| formula | symmetry | theory | result |
|---|---|---|---|
| GaV2O4 | Cm | r²SCAN+U | density 5.33 g/cm³; energy above competing phases -47 meV/atom |
| NiRh$_{3}$Al$_{4}$ | No. 139 | DFT-r2SCAN | density 7.64 g/cm³; energy above competing phases 34 meV/atom; cohesive energy 5.43 eV/atom; states at Fermi level 0.34 per eV per atom |
| GeAs2S5 | P21/c | r²SCAN+rVV10 | density 3.21 g/cm³; energy above competing phases 23 meV/atom; cohesive energy 3.43 eV/atom |
| AlBO$_{3}$ | No. 15 | DFT-r2SCAN | density 3.73 g/cm³; energy above competing phases 48 meV/atom; cohesive energy 6.57 eV/atom |
| SnV$_{2}$O$_{5}$ | No. 15 | r²SCAN+U | density 5.75 g/cm³; energy above competing phases 28 meV/atom |
| InWN$_{3}$ | No. 166 | DFT-r2SCAN | density 6.17 g/cm³; cohesive energy 5.14 eV/atom |
| cubic K2SiH6 | Fm-3m | DFT-r2SCAN | density 1.60 g/cm³; energy above competing phases -84 meV/atom; cohesive energy 2.52 eV/atom |
| CrTaO4F3 | Cc | DFT-r2SCAN | density 4.35 g/cm³; energy above competing phases 39 meV/atom; cohesive energy 5.43 eV/atom |
| Ba$_{2}$NiThO$_{6}$ | No. 194 | DFT-r2SCAN | density 7.19 g/cm³; energy above competing phases 67 meV/atom; cohesive energy 5.90 eV/atom |
| Pb5O4 | P4/nmm | r²SCAN+rVV10 | density 9.64 g/cm³; energy above competing phases 13 meV/atom; cohesive energy 4.11 eV/atom; states at Fermi level 0.05 per eV per atom |
| NiPtGeO$_{5}$ | No. 2 | r²SCAN+U | density 7.58 g/cm³; energy above competing phases 84 meV/atom |
| Pt$_{3}$HgCd$_{2}$ | No. 63 | DFT-r2SCAN | density 16.26 g/cm³; cohesive energy 3.55 eV/atom; states at Fermi level 0.25 per eV per atom |